First-principles data

Q: What does PBEsol give for AgAl₅Co₄ (No. 123)?
A: The formation energy per atom is -0.51 eV per atom.

Q: What does r2SCAN give for HfO₁₄Ti₃Y₄ (No. 166)?
A: The formation energy per atom is -3.76 eV per atom.

Task: estimate the PBEsol result for Pt7Ge4 (Imm2).
Answer: formation energy per atom -0.29 eV per atom

Task: estimate the WC result for NbW2Re4 (I4mm) (remark: doubtful: it includes the strain energy of another functional's geometry).
Answer: formation energy per atom 0.09 eV per atom

Task: estimate the LDA result for SiTaTi (No. 129).
Answer: formation energy per atom -0.54 eV per atom

Task: estimate the SCAN+rVV10 result for FeSbTi (No. 186) (remark: doubtful).
Answer: formation energy per atom -0.35 eV per atom

Task: estimate the PET-OMat-S (machine-learned potential) result for CGaMnNb (No. 187).
Answer: formation energy per atom -0.32 eV per atom

Task: estimate the LDA result for CdMoN₂ (No. 186).
Answer: formation energy per atom -0.42 eV per atom